| Formula | Symmetry | System | Functional | Remark | Result |
|---|---|---|---|---|---|
| wurtzite CdS | P63mc | Pb on Cd's site | DD-RSH-CAM | - | zero phonon line (electron capture at charge +1) 1.53 eV; relaxation energy (electron capture at charge +1) 0.48 eV; mean phonon energy (electron capture at charge +1) 34 meV; lower bound on the Huang Rhys factor (electron capture at charge +1) 14.0; classical barrier to nonradiative capture (electron capture at charge +1) 0.56 eV; emission peak if radiative (electron capture at charge +1) 1.04 eV |
| SiO2 (amorphous, surface OH: 4.1 nm⁻²) | - | band of the Si-O stretch of O bonded to Hf and Si (one mode per cell) at the reacting site before the step O-H* + O-HfCl3* → (O)2HfCl2* + HCl (earlier: HfCl4 binds at O-H and loses Cl as HCl), 1.5 nm² supercell | r2SCAN+rVV10 | one small patch, and a learned potential made the glass | mean length of the stretching bonds 1.589 Å; Cartesian force constant between the bond's two atoms (along the bond) 29.4 eV/Å²; share of the named motion in the band 61 % |